Task: estimate the PET-MAD-S 1.6 (machine-learned potential) result for Zn4Cu3 intermetallic (I4/mmm).
Answer: formation energy -0.1 eV per atom